First-principles data

Compound	System	Method	Remark	Ga 2p3/2 core-level binding energy (CLBE, from the surface's pre-adsorption vacuum level, aligned to one measured peak) [eV]
bare, unpassivated (110) GaAs	surface Ga atom (bonded to 3 As, and to F of the adsorbate; 0.2 Å below the adsorbate-free surface's top heavy atom) beside reacted F2 (split into F (on As) and F (on Ga)), θ = 0.74 nm⁻²	HSE06 ΔSCF on r2SCAN+rVV10 geometries	its lab check passed, but had no case like this; its calibration, in a metal, may not carry over; other products may be lower	1121.82
non-crystalline InGaZnO₄ carrying 6.9 OH per nm² of surface	surface Ga atom (bonded to 3 O, and to O of the adsorbate; 0.9 Å below the adsorbate-free surface's top heavy atom) beside the adsorbed product of the step O-H* + O-AlMe(OiPr)* → (O)2Al(OiPr)* + CH4 (earlier: AlMe2(OiPr) monomer binds at O-H and loses Me as CH4), θ = 0.86 nm⁻²	r2SCAN ΔSCF on r2SCAN+rVV10 geometries	its lab check passed, but had no case like this; one small patch, and a learned potential made the glass; the surface is metastable, as it has a lower form; its calibration, in a metal, may not carry over; the product may have lower forms	1122.73